Calculations on CaCd2In [Fm-3m] with r²SCAN yield a mean atomic volume of 24.0 A^3/atom.
With r²SCAN, we obtain for Th3RuBe2Al3 [P-62m] a mean atomic volume of 20.1 A^3/atom.